PW91 gives RuTiS₄ (#65) (at 10 GPa) a density of states within about 0.2 eV of the Fermi energy of 0.602 states/eV per atom.

DFT-r2SCAN predicts that B2 IrAl (remark: doubtful) has a density of states within about 0.2 eV of the Fermi energy of 0.232 states/eV per atom.

MS2 gives Cr₃Si (#225) (remark: doubtful) a density of states within about 0.2 eV of the Fermi energy of 0.406 states/eV per atom, an average electron speed at the Fermi level of 3.253 10⁵ m/s, an electron spin polarization in an energy window around EF of -94.49 % and a maximum site-projected spin moment of 1.642 Bohr magnetons.

DFT-PBE predicts that β-Sn (+2% biaxial strain in the (001) plane) has a density of states within about 0.2 eV of the Fermi energy of 0.484 states/eV per atom and an average electron speed at the Fermi level of 12.64 10⁵ m/s.

DFT-PBE predicts that NbP (P-6m2) (+0.5% biaxial strain in the (0001) plane) has a density of states within about 0.2 eV of the Fermi energy of 0.267 states/eV per atom, an average electron speed at the Fermi level of 3.155 10⁵ m/s, an E_strain of 0.750 meV/atom and a mean biaxial stress (tension positive) of 1.295 GPa.

r²SCAN+D3(BJ) predicts that Ga₃SbS₄ (#139) has a density of states within about 0.2 eV of the Fermi energy of 0.422 states/eV per atom.

DFT-PBEsol predicts that SnCd₃O₄ (#156) has a density of states within about 0.2 eV of the Fermi energy of 0.155 states/eV per atom.

DFT-PBE predicts that Sn3Al (P-6m2) (remark: doubtful) has a density of states within about 0.2 eV of the Fermi energy of 0.523 states/eV per atom and an average electron speed at the Fermi level of 10.64 10⁵ m/s.

DFT-r2SCAN predicts that MgNbO₃ (#221) has a density of states within about 0.2 eV of the Fermi energy of 0.282 states/eV per atom.

PBE+D3(BJ) gives MoVS₃Se (#156) a density of states within about 0.2 eV of the Fermi energy of 0.237 states/eV per atom, an electron spin polarization in an energy window around EF of -30.27 % and a maximum site-projected spin moment of 0.726 Bohr magnetons.

DFT-PBE predicts that Pd2NiPtGe4 (Pm) (-1.6% biaxial strain in the (001) plane) has a density of states within about 0.2 eV of the Fermi energy of 0.334 states/eV per atom.

DFT (LDA) gives Sn7Ge (P-43m) (-0.75% biaxial strain in the (110) plane) a density of states within about 0.2 eV of the Fermi energy of 0.042 states/eV per atom, an E_strain of 1.057 meV/atom and a mean biaxial stress (tension positive) of -0.757 GPa.

DFT-PBE gives Ir₂Ag₂AlAs (#99) (remark: doubtful) a density of states within about 0.2 eV of the Fermi energy of 0.178 states/eV per atom.

DFT-PBE gives MoGeSi (#107) a density of states within about 0.2 eV of the Fermi energy of 0.121 states/eV per atom.

DFT-r2SCAN predicts that A15 Cr₃Ge (+1% biaxial strain in the (001) plane) has a density of states within about 0.2 eV of the Fermi energy of 0.763 states/eV per atom.

DFT-PBEsol predicts that α-La (started as P63/mmc) has a density of states within about 0.2 eV of the Fermi energy of 1.570 states/eV per atom, a Hill shear modulus of 19.37 GPa, a VRH-averaged elastic modulus E of 46.80 GPa, an elastic constant C11 of 55.90 GPa, an elastic constant C12 of 16.51 GPa and an elastic constant C13 of 8.19 GPa. As measured, La (P63/mmc) has a shear modulus of 14.9 GPa (dhcp) and a Young's modulus of 37.46 GPa (polycrystal, 298 K).

DFT-PBEsol predicts that SiPb (#216) has a density of states within about 0.2 eV of the Fermi energy of 0.100 states/eV per atom, a Hill shear modulus of 26.84 GPa, a VRH-averaged elastic modulus E of 67.57 GPa, a ΔE relative to I4̄m2 of -44.57 meV/atom, a VRH Poisson's ratio of 0.259 and a polycrystalline P-wave velocity of 3.538 km s⁻¹.

DFT-PBE gives ordered PdGe₀.₅Si₀.₅ (#11) (+1.5% shear strain between [001] and [100]) a density of states within about 0.2 eV of the Fermi energy of 0.295 states/eV per atom.

r²SCAN+SOC gives a sheet of MoReS4 (+3% biaxial strain in its plane) a density of states within about 0.2 eV of the Fermi energy of 0.378 states/eV per atom.

PBE+D3 gives In₅Bi₃ (#160) (on the lattice of Bi3Sb5) a density of states within about 0.2 eV of the Fermi energy of 0.550 states/eV per atom.

DFT-PBEsol gives a nanosheet of WTaS₃Te a density of states within about 0.2 eV of the Fermi energy of 0.491 states/eV per atom.

DFT (LDA) gives Cu2AuIn2 (P3m1) (+1% biaxial strain in the (10-10) plane) a density of states within about 0.2 eV of the Fermi energy of 0.250 states/eV per atom.

LAK predicts that ordered Mn₂In₀.₅Al₀.₅B₂ (#65) has a density of states within about 0.2 eV of the Fermi energy of 0.372 states/eV per atom, an electron spin polarization in an energy window around EF of -55.22 % and a maximum site-projected spin moment of 2.942 Bohr magnetons.

LAK predicts that GdPd (Cmcm) (-1.5% uniaxial strain along [010]) has a density of states within about 0.2 eV of the Fermi energy of 0.563 states/eV per atom, an average electron speed at the Fermi level of 4.969 10⁵ m/s, an electron spin polarization in an energy window around EF of 3.23 % and a maximum site-projected spin moment of 6.876 Bohr magnetons.

DFT-PBEsol predicts that a sheet of TiPBr (-3% uniaxial strain in its plane, at right angles to a shortest lattice vector) has a density of states within about 0.2 eV of the Fermi energy of 0.203 states/eV per atom, an E_strain of 13.37 meV/atom and a uniaxial membrane stress (negative in compression) of -5.326 N/m.

r²SCAN+rVV10 predicts that Pb2ZrRuO6 (P4/mmm) has a density of states within about 0.2 eV of the Fermi energy of 0.233 states/eV per atom, an electron spin polarization in an energy window around EF of -87.39 % and a maximum site-projected spin moment of 1.550 Bohr magnetons.

DFT-r2SCAN predicts that Ba₂TiMnO₆ (#123) (remark: not the ground state) has a density of states within about 0.2 eV of the Fermi energy of 0.111 states/eV per atom, an electron spin polarization in an energy window around EF of 28.64 % and a maximum site-projected spin moment of 2.657 Bohr magnetons.

DFT (LDA) gives AlVC₂ (#156) (+2% biaxial strain in the (0001) plane) a density of states within about 0.2 eV of the Fermi energy of 0.290 states/eV per atom.

DFT-PBE gives Cd₃SeTe₂ (#164) (at 1.5 GPa) (remark: doubtful) a density of states within about 0.2 eV of the Fermi energy of 0.345 states/eV per atom.

DFT-PBEsol predicts that Ag₃Cu₃Sn₂ (#38) (+1.6% biaxial strain in the (001) plane, other dimensions held) has a density of states within about 0.2 eV of the Fermi energy of 0.277 states/eV per atom and a mean biaxial stress (tension positive) of 3.537 GPa.

rSCAN gives IrAl₃ (#194) a density of states within about 0.2 eV of the Fermi energy of 0.209 states/eV per atom.

BLYP gives FeCo₃PtNi₃ (#99) a density of states within about 0.2 eV of the Fermi energy of 1.038 states/eV per atom, an electron spin polarization in an energy window around EF of -65.79 % and a maximum site-projected spin moment of 2.727 Bohr magnetons.